Calculated properties

Formula	Space group	Method	Result
C11H12O5	P-1	r2SCAN+rVV10 shifted to the HSE06 gap	principal refractive index at 589 nm (28° from b) 1.59; n(589 nm) at 38° from c 1.63; index of refraction at 51° to the a-axis for a wavelength of 589 nm 1.68
C5H10Cl3MoO2	P-1	r2SCAN+rVV10 shifted to the HSE06 gap	index of refraction at 14° to the a-axis for a wavelength of 589 nm 1.75; n(589 nm) at 20° from c 1.79; principal refractive index at 589 nm (34° from b) 1.85
Cs2CaCdBi2	P-4m2	r2SCAN+rVV10 shifted to the HSE06 gap	ordinary refractive index at 589 nm 3.73; refractive index at 589 nm for light polarized along c 3.68
Ba5Sb3O	I4/mcm	r2SCAN+rVV10 shifted to the HSE06 gap	ordinary refractive index at 589 nm 3.75; refractive index at 589 nm for light polarized along c 3.56
Bi3GaSb2O11	Pc	r2SCAN shifted to the HSE06 gap with spin–orbit coupling	refractive index at 589 nm nearly normal to the ab plane 2.31; index of refraction at 10° to the a-axis for a wavelength of 589 nm 2.33; b-axis refractive index at 589 nm 2.33
C4H4N2O2	Pbca	r2SCAN+rVV10 shifted to the HSE06 gap	na(589 nm) 1.57; b-axis refractive index at 589 nm 1.79; refractive index at 589 nm for light polarized along c 1.56
Bi3InS6	R3m	r2SCAN+rVV10 shifted to the HSE06 gap	ordinary refractive index at 589 nm 4.15; refractive index at 589 nm for light polarized along c 3.93
NaGdCl4	P-1	r2SCAN+rVV10 shifted to the HSE06 gap	principal refractive index at 589 nm (25° from b) 1.73; index of refraction at 43° to the a-axis for a wavelength of 589 nm 1.75; n(589 nm) at 27° from c 1.76
CaInVF6	P312	r2SCAN+U shifted to the HSE06 gap	ordinary refractive index at 589 nm 1.60; refractive index at 589 nm for light polarized along c 1.58
RbK2InCl6	R3	r2SCAN+rVV10 shifted to the HSE06 gap	ordinary refractive index at 589 nm 1.63; refractive index at 589 nm for light polarized along c 1.62
TlCuHgS2	P2/c	r2SCAN+rVV10 shifted to the HSE06 gap	b-axis refractive index at 589 nm 3.16; n(589 nm) at 51° from c 3.23; index of refraction at 36° to the a-axis for a wavelength of 589 nm 4.94
Hf2MoO6	P-1	r2SCAN+U shifted to the HSE06 gap	principal refractive index at 589 nm (31° from b) 2.29; n(589 nm) at 15° from c 2.45; index of refraction at 17° to the a-axis for a wavelength of 589 nm 3.06